Computed values

| Formula | Space group | Case | Functional | Remark | Result |
|---|---|---|---|---|---|
| TiMo2TaSi4 | Pmm2 | - | r²SCAN | - | frequency of the lowest Γ-point optical mode (negative values denote imaginary frequencies) 55.40 cm⁻¹ |
| MnCo2Ge | Fm-3m | -0.8% uniaxial strain along [111] | HSE06 | - | frequency of the lowest Γ-point optical mode (negative values denote imaginary frequencies) 212.5 cm⁻¹ |
| NiHgF6 | R-3 | - | LDA+U | without LO-TO splitting | top zone-centre optical mode 658 cm⁻¹ |
| Ag2GaAlO4 | Pmma | - | PBEsol | doubtful | static εr 11.1 |
| Sc2SnSb | R-3m | - | OFR2 | - | E_form -0.76 eV per atom |
| BaAg4Sb2 | R-3m | using the SrAg4Sb2 cell parameters | r²SCAN | - | frequency of the lowest Γ-point optical mode (negative values denote imaginary frequencies) 40.15 cm⁻¹ |
| Mg3ZnSeTe3 | Cm | - | HSE06 | - | smallest first-neighbour distance of selenium 2.525 Å; longest Se–neighbour distance in the first coordination sphere 2.640 Å |
| LaAuS2 | Pnnm | - | BEEF-vdW | - | E_form -1.49 eV per atom |